Computed values

Within r2SCAN with HSE06 band edges, N on O's site in wurtzite BeO (space group P63mc) (with the pure elements as reservoirs) (remark: not checked against measurements) is found to have a ΔHf (EF = E_VBM + Eg/2) of 4.41 eV and a most stable charge state with the Fermi level at midgap of -1 e.
Within rev-vdW-DF2 with HSE06 band edges, Na at the B position (Na_B) in hexagonal boron nitride (with the pure elements as reservoirs) (remark: not converged with the cell's size; not checked against measurements) is found to have a ΔHf (EF = E_VBM + Eg/2) of 7.43 eV and a most stable charge state with the Fermi level at midgap of -1 e.
Sb at the B position (Sb_B) in Al7 B1 N8 (space group Cm) (an ordered alloy, with the pure elements as reservoirs) was studied in r2SCAN with HSE06 band edges (remark: not converged with the cell's size; not checked against measurements), where its ΔHf (EF = E_VBM + Eg/2) equals 3.46 eV and its most stable charge state with the Fermi level at midgap equals 2 e.
Y at the Mg position (Y_Mg) in B1 magnesium oxide (with the pure elements as reservoirs) was studied in rev-vdW-DF2 with HSE06 band edges (remark: not checked against measurements), where its ΔHf (EF = E_VBM + Eg/2) equals -0.30 eV and its most stable charge state with the Fermi level at midgap equals 1 e.
Within HSE06, Ge at the Zr position (Ge_Zr) in ordered Hf0.5Zr0.5O2 (space group P-1) (an ordered alloy, with the pure elements as reservoirs) (remark: a hybrid suits this metal reservoir poorly; not checked against measurements) is found to have a ΔHf (EF = E_VBM + Eg/2) of 7.06 eV, a most stable charge state with the Fermi level at midgap of 0.00 e, a defect formation energy at the valence band maximum (q = +2) of 5.17 eV, a defect formation energy at the valence band maximum (q = 0) of 7.06 eV and a defect formation energy at the valence band maximum (q = -2) of 14.68 eV.
Within rev-vdW-DF2 with HSE06 band edges, an interstitial P atom (P_i) in 4H-silicon carbide (with the pure elements as reservoirs) (remark: a lower state may be missing; not checked against measurements) is found to have a ΔHf (EF = E_VBM + Eg/2) of 8.50 eV and a most stable charge state with the Fermi level at midgap of 1 e.
P at the Si position (P_Si) in silicon carbodiimide nitride (Si2CN4) (space group Aea2) (with the pure elements as reservoirs) was studied in HSE06 (remark: not checked against measurements), where its ΔHf (EF = E_VBM + Eg/2) equals 2.80 eV, its most stable charge state with the Fermi level at midgap equals 1 e, its defect formation energy at the valence band maximum (q = +1) equals -0.11 eV and its defect formation energy at the valence band maximum (q = -1) equals 7.47 eV.
Y on Mo's site in 3R-MoS2 (space group R3m) (with the pure elements as reservoirs) was studied in HSE06 (remark: a hybrid suits this metal reservoir poorly; not checked against measurements), where its ΔHf (EF = E_VBM + Eg/2) equals 0.48 eV, its most stable charge state with the Fermi level at midgap equals -2 e, its defect formation energy at the valence band maximum (q = -1) equals 1.16 eV, its defect formation energy at the valence band maximum (q = -2) equals 1.81 eV and its defect formation energy at the valence band maximum (q = -3) equals 2.97 eV.